Simulation summary

| Formula | Space group | Functional | Remark | Result |
|---|---|---|---|---|
| In4PAsBi2 | P-42m | DFT-r2SCAN | - | elastic stiffness coefficient c44 25.95 GPa; Poisson's ratio (Voigt–Reuss–Hill average) 0.301; speed of sound (longitudinal, polycrystalline) 3.454 km/s; speed of sound (shear waves, polycrystal) 1.844 km/s; Debye temperature from elastic constants 192.3 K |
| indium gallium aluminum arsenide In4GaAl3As8 | #115 | PET-OMat-S (machine-learned potential) | - | elastic stiffness coefficient c44 39.90 GPa; Poisson's ratio (Voigt–Reuss–Hill average) 0.266; calculated Vickers hardness (empirical relation) 4.641 GPa; speed of sound (longitudinal, polycrystalline) 4.510 km/s; speed of sound (shear waves, polycrystal) 2.545 km/s; Debye temperature from elastic constants 282.9 K |
| IrTiCu6 intermetallic | #123 | PET-MAD-S 1.6 (machine-learned potential) | - | elastic stiffness coefficient c44 90.11 GPa; Poisson's ratio (Voigt–Reuss–Hill average) 0.346; speed of sound (longitudinal, polycrystalline) 4.739 km/s; speed of sound (shear waves, polycrystal) 2.300 km/s; Debye temperature from elastic constants 331.6 K |
| PtNi5Sn2 | I4/mmm | DFT-PBEsol | - | elastic stiffness coefficient c44 109.6 GPa; Poisson's ratio (Voigt–Reuss–Hill average) 0.305; speed of sound (longitudinal, polycrystalline) 5.234 km/s; speed of sound (shear waves, polycrystal) 2.770 km/s; Debye temperature from elastic constants 390.6 K |
| bismuth indium telluride BiInTe2 | #166 | DFT-r2SCAN | - | elastic stiffness coefficient c44 35.92 GPa; Poisson's ratio (Voigt–Reuss–Hill average) 0.218; speed of sound (longitudinal, polycrystalline) 2.978 km/s; speed of sound (shear waves, polycrystal) 1.788 km/s; Debye temperature from elastic constants 182.3 K |
| Y2CdCu intermetallic | #123 | PET-MAD-S 1.6 (machine-learned potential) | - | elastic stiffness coefficient c44 42.35 GPa; Poisson's ratio (Voigt–Reuss–Hill average) 0.263; speed of sound (longitudinal, polycrystalline) 4.170 km/s; speed of sound (shear waves, polycrystal) 2.364 km/s; Debye temperature from elastic constants 273.4 K |
| RuAl5 | P4/mmm | MACE-MPA-0 (machine-learned potential) | - | elastic stiffness coefficient c44 30.08 GPa; Poisson's ratio (Voigt–Reuss–Hill average) 0.338; speed of sound (longitudinal, polycrystalline) 5.965 km/s; speed of sound (shear waves, polycrystal) 2.950 km/s; Debye temperature from elastic constants 393.8 K |
| lithium silver hafnium selenide LiAg3HfSe4 | #215 | LDA+U | - | elastic stiffness coefficient c44 12.39 GPa; Poisson's ratio (Voigt–Reuss–Hill average) 0.326; speed of sound (longitudinal, polycrystalline) 3.101 km/s; speed of sound (shear waves, polycrystal) 1.574 km/s; Debye temperature from elastic constants 181.9 K |
| W2TiCuAl8 | P312 | EAM (force field) | doubtful: it relaxed to a cell whose proportions differ from the given one's by over 8% | elastic stiffness coefficient c44 19.46 GPa; Poisson's ratio (Voigt–Reuss–Hill average) 0.347; speed of sound (longitudinal, polycrystalline) 4.567 km/s; speed of sound (shear waves, polycrystal) 2.212 km/s; Debye temperature from elastic constants 290.3 K |
| W8Pd | I4/mmm | PET-MAD-S 1.6 (machine-learned potential) | - | elastic stiffness coefficient c44 115.1 GPa; Poisson's ratio (Voigt–Reuss–Hill average) 0.308; speed of sound (longitudinal, polycrystalline) 4.659 km/s; speed of sound (shear waves, polycrystal) 2.453 km/s; Debye temperature from elastic constants 324.8 K |
| InAl4N2As3 | #160 | PET-OMat-S (machine-learned potential) | - | elastic stiffness coefficient c44 31.98 GPa; Poisson's ratio (Voigt–Reuss–Hill average) 0.326; calculated Vickers hardness (empirical relation) 4.878 GPa; speed of sound (longitudinal, polycrystalline) 5.492 km/s; speed of sound (shear waves, polycrystal) 2.791 km/s; Debye temperature from elastic constants 348.8 K |
| ZrCu2Sn | Fm-3m | DFT-PBEsol | - | elastic stiffness coefficient c44 45.98 GPa; Poisson's ratio (Voigt–Reuss–Hill average) 0.385; speed of sound (longitudinal, polycrystalline) 4.468 km/s; speed of sound (shear waves, polycrystal) 1.930 km/s; Debye temperature from elastic constants 256.8 K |
| Ag3TaS3Te | #160 | PET-MAD-S 1.6 (machine-learned potential) | - | elastic stiffness coefficient c44 11.25 GPa; Poisson's ratio (Voigt–Reuss–Hill average) 0.258; speed of sound (longitudinal, polycrystalline) 2.649 km/s; speed of sound (shear waves, polycrystal) 1.513 km/s; Debye temperature from elastic constants 162.4 K |
| tantalum zirconium vanadium nitride TaZrVN3 | #174 | SevenNet-0 (machine-learned potential) | - | elastic stiffness coefficient c44 48.12 GPa; Poisson's ratio (Voigt–Reuss–Hill average) 0.388; speed of sound (longitudinal, polycrystalline) 5.990 km/s; speed of sound (shear waves, polycrystal) 2.563 km/s; Debye temperature from elastic constants 382.8 K |
| BaCaPI | R3m | PET-OMat-S+D3(BJ) (machine-learned potential) | - | elastic stiffness coefficient c44 20.11 GPa; Poisson's ratio (Voigt–Reuss–Hill average) 0.250; speed of sound (longitudinal, polycrystalline) 3.740 km/s; speed of sound (shear waves, polycrystal) 2.160 km/s; Debye temperature from elastic constants 221.1 K |
| cadmium zinc telluride CdZn7Te8 | #156 | PET-MAD-S 1.6+D3(BJ) (machine-learned potential) | - | elastic stiffness coefficient c44 17.61 GPa; Poisson's ratio (Voigt–Reuss–Hill average) 0.301; speed of sound (longitudinal, polycrystalline) 3.661 km/s; speed of sound (shear waves, polycrystal) 1.953 km/s; Debye temperature from elastic constants 212.1 K |
| Pd3AuZn4 intermetallic | #123 | PET-MAD-S 1.6 (machine-learned potential) | - | elastic stiffness coefficient c44 67.19 GPa; Poisson's ratio (Voigt–Reuss–Hill average) 0.390; speed of sound (longitudinal, polycrystalline) 3.835 km/s; speed of sound (shear waves, polycrystal) 1.630 km/s; Debye temperature from elastic constants 225.5 K |
| beryllium cadmium zinc selenide Be4CdZn3Se8 | #156 | PET-MAD-S 1.6 (machine-learned potential) | - | elastic stiffness coefficient c44 28.99 GPa; Poisson's ratio (Voigt–Reuss–Hill average) 0.273; speed of sound (longitudinal, polycrystalline) 4.721 km/s; speed of sound (shear waves, polycrystal) 2.640 km/s; Debye temperature from elastic constants 319.1 K |
| MgCd2ZnS4 | P-42m | PET-OMAD-S (machine-learned potential) | - | elastic stiffness coefficient c44 29.64 GPa; Poisson's ratio (Voigt–Reuss–Hill average) 0.352; speed of sound (longitudinal, polycrystalline) 4.706 km/s; speed of sound (shear waves, polycrystal) 2.248 km/s; Debye temperature from elastic constants 265.8 K |
| aluminum gallium tin iodide AlGaSnI6 | #146 | SevenNet-0+D3(BJ) (machine-learned potential) | - | elastic stiffness coefficient c44 3.70 GPa; highest phonon frequency at q = 0 for the cell used in the calculation 334.9 cm⁻¹; mixing enthalpy with respect to R3 Ga2SnI6 and R3 Al2SnI6 -11.49 meV atom⁻¹; Poisson's ratio (Voigt–Reuss–Hill average) 0.333 |
| copper aluminum selenide CuAl2Se4 | #111 | PET-OMAD-S (machine-learned potential) | - | elastic stiffness coefficient c44 1.10 GPa; Poisson's ratio (Voigt–Reuss–Hill average) 0.437; speed of sound (longitudinal, polycrystalline) 3.414 km/s; speed of sound (shear waves, polycrystal) 1.143 km/s; Debye temperature from elastic constants 137.0 K |
| SrCdIn2Sn | I4mm | SevenNet-0 (machine-learned potential) | - | elastic stiffness coefficient c44 2.11 GPa; Poisson's ratio (Voigt–Reuss–Hill average) 0.455; speed of sound (longitudinal, polycrystalline) 2.435 km/s; speed of sound (shear waves, polycrystal) 0.700 km/s; Debye temperature from elastic constants 76.63 K |
| Zn4SSe2Te | #82 | Stillinger-Weber (force field) | - | elastic stiffness coefficient c44 38.85 GPa; Poisson's ratio (Voigt–Reuss–Hill average) 0.309; speed of sound (longitudinal, polycrystalline) 4.853 km/s; speed of sound (shear waves, polycrystal) 2.553 km/s; Debye temperature from elastic constants 296.6 K |
| cadmium magnesium telluride Cd4MgTe5 | #160 | PET-MAD-S 1.6+D3(BJ) (machine-learned potential) | - | elastic stiffness coefficient c44 9.92 GPa; Poisson's ratio (Voigt–Reuss–Hill average) 0.370; speed of sound (longitudinal, polycrystalline) 3.164 km/s; speed of sound (shear waves, polycrystal) 1.435 km/s; Debye temperature from elastic constants 148.4 K |
| Rb2MgGeO4 | #82 | DFT (LDA) | - | elastic stiffness coefficient c44 30.19 GPa; highest phonon frequency at q = 0 for the cell used in the calculation 763.8 cm⁻¹; Poisson's ratio (Voigt–Reuss–Hill average) 0.323; speed of sound (longitudinal, polycrystalline) 4.865 km/s; speed of sound (shear waves, polycrystal) 2.486 km/s; Debye temperature from elastic constants 331.0 K |
| magnesium zinc oxide Mg2Zn3O5 | #119 | rigid-ion Morse (force field) | - | elastic stiffness coefficient c44 63.63 GPa; Poisson's ratio (Voigt–Reuss–Hill average) 0.385; speed of sound (longitudinal, polycrystalline) 6.366 km/s; speed of sound (shear waves, polycrystal) 2.756 km/s; Debye temperature from elastic constants 406.6 K |
| NbAuLi intermetallic | #67 | SevenNet-0 (machine-learned potential) | doubtful: it relaxed to a cell whose proportions differ from the given one's by over 8% | elastic stiffness coefficient c44 36.16 GPa; Poisson's ratio (Voigt–Reuss–Hill average) 0.413 |
| RbZnSbI6 | P312 | MACE-MPA-0 (machine-learned potential) | - | elastic stiffness coefficient c44 2.38 GPa; Poisson's ratio (Voigt–Reuss–Hill average) 0.347; speed of sound (longitudinal, polycrystalline) 1.769 km/s; speed of sound (shear waves, polycrystal) 0.856 km/s; Debye temperature from elastic constants 79.02 K |
| ZrTiAg | P4/nmm | MACE-MPA-0 (machine-learned potential) | - | elastic stiffness coefficient c44 49.01 GPa; Poisson's ratio (Voigt–Reuss–Hill average) 0.343; speed of sound (longitudinal, polycrystalline) 4.484 km/s; speed of sound (shear waves, polycrystal) 2.193 km/s; Debye temperature from elastic constants 273.3 K |
| HfTiMo2 intermetallic | #123 | PET-OMAD-S (machine-learned potential) | - | elastic stiffness coefficient c44 19.37 GPa; Poisson's ratio (Voigt–Reuss–Hill average) 0.421; speed of sound (longitudinal, polycrystalline) 4.229 km/s; speed of sound (shear waves, polycrystal) 1.560 km/s; Debye temperature from elastic constants 207.1 K |
| magnesium cadmium zinc selenide MgCdZn2Se4 | #121 | CAM-B3LYP | - | elastic stiffness coefficient c44 33.66 GPa; Poisson's ratio (Voigt–Reuss–Hill average) 0.310; speed of sound (longitudinal, polycrystalline) 4.358 km/s; speed of sound (shear waves, polycrystal) 2.285 km/s; Debye temperature from elastic constants 259.2 K |
| AgCu2Pt intermetallic | #187 | PET-OMAD-S (machine-learned potential) | - | elastic stiffness coefficient c44 40.65 GPa; Poisson's ratio (Voigt–Reuss–Hill average) 0.347; speed of sound (longitudinal, polycrystalline) 4.271 km/s; speed of sound (shear waves, polycrystal) 2.067 km/s; Debye temperature from elastic constants 288.5 K |